Calculated properties

Compound; Symmetry; Theory; Result
PtSe; P42/mmc; DFT (r2SCAN); "mass density 10.51 g/cm³; E_compound − E_competing phases 17 meV/atom; cohesive energy (E_coh) 4.48 eV per atom"
BaCu9Ge4; I4/mcm; r2SCAN, from the Fermi surface; direction-averaged plasma frequency 3.27 eV